cation-codoped polar orthorhombic Hf0.5Zr0.5O2 containing Al (12.5% of cation sites) and Nb (12.5% of cation sites), σ = 0, single SQS configuration, Hf12Zr12Al4Nb4O64 | r²SCAN+rVV10 | mean Born effective charge of Al: 3.40 e | mean Born effective charge of Hf: 5.28 e | mean Born effective charge of Zr: 5.31 e | mean Born effective charge of Nb: 6.11 e | mean Born effective charge of O: -2.58 e
Al-doped, O-deficient Pca2_1 ZrO2 with Al on 6.25% of cation sites and O vacancies on 1.56% (charge-compensating) plus 3.12% (uncompensated) of the O sites, σ = 0, single SQS configuration, Zr30Al2O61 | r²SCAN+rVV10 | mean Born effective charge of Al: 3.35 e | mean Born effective charge of Zr: 5.19 e | mean Born effective charge of O: -2.66 e
polar orthorhombic (Pca21) ZrO2 with Al on 3.12% of the cation sites, Gd on 3.12% of the cation sites and compensating vacancies on 1.56% of the O sites, stress-free, one quasi-random Zr30AlGdO63 cell | r²SCAN+rVV10 | mean Born effective charge of Al: 3.12 e | mean Born effective charge of Zr: 5.34 e | mean Born effective charge of Gd: 4.05 e | mean Born effective charge of O: -2.66 e
HfO2 in the tetragonal P42/nmc structure with Al replacing 6.25% of the cations, charge-balanced by vacancies on 1.56% of the O sites, polar-phase (111) in-plane lattice, ε_∥ = +2%, this phase in its lowest-energy epitaxial orientation, single quasirandom Hf30Al2O63 supercell | r²SCAN+rVV10 (remark: the tetragonal cell is distorted, and is tetragonal only on average) | mean Born effective charge of Al: 3.08 e | mean Born effective charge of Hf: 5.16 e | mean Born effective charge of O: -2.55 e
wurtzite Al0.75Sc0.25N containing 8.33 at.% gallium relative to total cations, (0001) film, in-plane biaxial strain -3%, a single quasi-random Al32Sc12Ga4N48 configuration | r²SCAN+rVV10 | mean Born effective charge of Al (perpendicular to c): 2.60 e | mean Born effective charge of Al (along c): 2.71 e | mean Born effective charge of Ga (perpendicular to c): 2.60 e | mean Born effective charge of Ga (along c): 2.71 e | mean Born effective charge of Sc (perpendicular to c): 3.05 e | mean Born effective charge of Sc (along c): 3.15 e
aluminum and tantalum co-doped Hf0.5Zr0.5O2, monoclinic P21/c polymorph, 6.25% and 6.25% of cation sites respectively, polar-phase (001) in-plane lattice, ε_∥ = +2%, this phase in its lowest-energy epitaxial orientation, single quasirandom Hf14Zr14Al2Ta2O64 supercell | r²SCAN+rVV10 | mean Born effective charge of Al: 3.49 e | mean Born effective charge of Hf: 5.16 e | mean Born effective charge of Zr: 5.23 e | mean Born effective charge of Ta: 6.27 e | mean Born effective charge of O: -2.58 e
wurtzite AlN containing 16.7 at.% lanthanum relative to total cations, σ = 0, single SQS configuration, Al40La8N48 | r²SCAN+rVV10 | mean Born effective charge of Al (perpendicular to c): 2.60 e | mean Born effective charge of Al (along c): 2.72 e | mean Born effective charge of La (perpendicular to c): 3.82 e | mean Born effective charge of La (along c): 3.98 e | mean Born effective charge of N (perpendicular to c): -2.80 e | mean Born effective charge of N (along c): -2.93 e